- amorphous In-Ga oxide (In:Ga = 1:5), O atom (neighbours Ga at 1.80 Å (which has 4 O), Ga at 1.93 Å (5 O), Ga at 1.93 Å (4 O); 3.21 Å from the defect) at interstitial H (charge -1; as H on metal; nearest metals Ga at 1.5 Å, Ga at 2.3 Å, Ga at 2.9 Å, Ga at 3.3 Å and In at 3.4 Å): r2SCAN ΔSCF (remark: not checked against measurements; a learned potential made the glass; usually not the lowest form at this charge; without the cell's charged background, about 0.2 eV higher per unit of positive charge) core-level O 1s binding-energy shift (relative to its element's mean in the defect-free film) 0.24 eV
- rock-salt MgO, technetium on the magnesium site (Tc$_{Mg}$), charge -1, atom: O with 5 Mg at 1.98 to 2.08 Å and 1 Tc at 2.25 Å, 2.2 Å from the defect: PBEsol ΔSCF on r2SCAN geometries (remark: such values missed their lab check) core-level O 1s binding-energy shift (relative to the perfect crystal) -0.57 eV
- uncovered (100) face of Si$_{0.5}$Ge$_{0.5}$, reconstructed into asymmetric dimers with primitive (2×2) periodicity, O atom (bonded to 2 Si of the surface) of reacted N2O (split into N2 (with no bond to the surface) and O (on Si)), areal coverage of 0.82 per square nanometer: r2SCAN ΔSCF on r2SCAN+rVV10 geometries (remark: not checked against measurements; one random arrangement of the alloy; other products may be lower) core-level O 1s binding-energy shift (relative to O bonded to N in gaseous N2O) -5.67 eV, initial-state part of the O 1s shift (relative to O bonded to N in gaseous N2O) -1.90 eV, final-state (screening) part of the O 1s shift (relative to O bonded to N in gaseous N2O) -3.77 eV
- slab of GaN with SiO$_2$-covered polar faces, O atom (bonded to 3 Ga at 1.91 to 1.95 Å; 0.3 Å from the defect's centre; 1.4 Å into the GaN from the interface at the Ga face (0001) of GaN) at an N vacancy (charge -1; 1.3 Å into the GaN from the interface at the Ga face (0001) of GaN) in a stack: HSE06 ΔSCF (remark: atoms' shifts narrowly missed their lab check; one small model of the interface; atoms move off their sites) core-level O 1s binding-energy shift (relative to the same atom without the defect) 0.39 eV
- In-Zn-O in the amorphous phase (In:Zn at. ratio 1:2), O atom (neighbours Zn at 1.91 Å (which has 3 O), Zn at 2.00 Å (5 O), Zn at 2.04 Å (4 O), Zn at 2.20 Å (5 O); 2.49 Å from the defect) at an O vacancy holding one H (charge +1; as H on metal; the missing O was bonded to 4 Zn; nearest metals Zn at 1.8 Å, Zn at 1.8 Å, Zn at 2.0 Å, Zn at 2.4 Å and Zn at 3.1 Å): LAK ΔSCF on r2SCAN geometries (remark: not checked against measurements; a learned potential made the glass; without the cell's charged background, about 0.2 eV higher per unit of positive charge) core-level O 1s binding-energy shift (relative to its element's mean in the defect-free film) 0.24 eV
- amorphous Al$_2$O$_3$/amorphous In$_3$GaZn$_2$O$_8$ heterostructure, O atom (bonded to 2 Al at 1.93 to 1.98 Å, 1 Zn at 1.98 Å and 1 In at 2.18 Å; 3.0 Å from the defect's centre; 0.5 Å into the amorphous In3GaZn2O8 from the interface) at an In vacancy with added H (charge -2; 2.3 Å into the amorphous In3GaZn2O8 from the interface) in a stack: HSE06 ΔSCF (remark: atoms' shifts narrowly missed their lab check; one small model of the interface; includes a wider rearrangement of the stack; atoms move off their sites) core-level O 1s binding-energy shift (relative to the mean line inside the amorphous In3GaZn2O8 without the defect) -0.60 eV
- hydroxylated α-Al$_2$O$_3$(0001) termination with 15.3 μ-OH/nm², O atom (in C4H10AlO3; bonded to 2 O) of the adsorbed product of the step O-AlEt2* + O3 → O-AlEt(CH2CH2-OOOH)* (earlier: AlEt3 monomer binds at O-H and loses Et as C2H6), areal coverage of 0.73 per square nanometer: PBEsol ΔSCF on r2SCAN+rVV10 geometries (remark: not checked against measurements; the product may have lower forms; less sure, as electrons probably drifted into a level that the hole pulls down) core-level O 1s binding-energy shift (relative to O bonded to 2 O in gaseous O3) -8.22 eV
- In-Zn-O in the amorphous phase (In:Zn at. ratio 1:3), O atom (neighbours Zn at 1.95 Å (which has 4 O), Zn at 2.01 Å (4 O), Zn at 2.02 Å (4 O), In at 2.28 Å (6 O)), pristine, quenched model 5: r2SCAN ΔSCF (remark: not checked against measurements; a learned potential made the glass) core-level O 1s binding-energy shift (relative to its element's mean in the defect-free film) -0.23 eV